First-principles data

crystal & symmetry & system & theory & remark & result \\
\hline
copper dialuminide & I4/mcm, No. 140 & free-standing (100) slab, 0.8 nm thick,, 8-layer slab, Al-terminated on both sides, outermost Al–Al interlayer spacing 1.09 Å before relaxation, ordered O adlayer on the top surface at 3.5 atoms/nm², transport along [001] at 300 K, projected onto atomic spheres & DFT-r2SCAN & partly reconstructed from the ideal cut & share of the ballistic conductance (on the adsorbed O) 2.9 %; share of the ballistic conductance (layer 1 from the top, Al) 7.5 %; share of the ballistic conductance (layer 2 from the top, Al) 9.6 %; share of the ballistic conductance (layer 3 from the top, Cu) 21.9 %; share of the ballistic conductance (layer 4 from the top, Al) 9.5 %; share of the ballistic conductance (layer 5 from the top, Al) 8.8 % \\
AuAl2 & Fm-3m & free-standing 0.69 nm thick (111) film, 6 atomic layers, both faces Al-terminated and cut 0.87 Å above the next Au layer, 300 K, current along [10-1], by projection on atomic spheres & DFT-r2SCAN & - & share of the ballistic conductance (layer 1 from the top, Al) 11.9 %; share of the ballistic conductance (layer 2 from the top, Au) 29.3 %; share of the ballistic conductance (layer 3 from the top, Al) 8.8 % \\
NbP & I41md & free-standing 0.67 nm thick (100) film, 4 atomic layers, with 2.6 H atoms/nm² adsorbed in an ordered layer on the top face, 300 K, current along [010], by projection on atomic spheres & DFT-r2SCAN & - & share of the ballistic conductance (on the adsorbed H) 0.1 %; share of the ballistic conductance (layer 1 from the top, Nb/P) 29.2 %; share of the ballistic conductance (layer 2 from the top, Nb/P) 20.2 %; share of the ballistic conductance (layer 3 from the top, Nb/P) 20.9 %; share of the ballistic conductance (layer 4 from the top, Nb/P) 29.6 % \\
RhSi & Pnma & free-standing 0.93 nm thick (010) film, 6 atomic layers, 300 K, current along [100], by projection on atomic spheres & DFT-r2SCAN & - & share of the ballistic conductance (layer 1 from the top, Rh/Si) 23.7 %; share of the ballistic conductance (layer 2 from the top, Rh/Si) 15.1 %; share of the ballistic conductance (layer 3 from the top, Rh/Si) 11.3 % \\
Ni2Al3 & P-3m1 & free-standing 2.84 nm thick (10-10) film, 25 atomic layers, both faces Al-terminated, 300 K, current along [1-210], by projection on atomic spheres & DFT-r2SCAN & - & share of the ballistic conductance (layer 1 from the top, Al) 0.8 %; share of the ballistic conductance (layer 2 from the top, Al/Ni) 4.5 %; share of the ballistic conductance (layer 3 from the top, Al/Ni) 5.4 %; share of the ballistic conductance (layer 4 from the top, Al) 0.5 %; share of the ballistic conductance (layer 5 from the top, Al/Ni) 6.0 %; share of the ballistic conductance (layer 6 from the top, Al/Ni) 6.6 % \\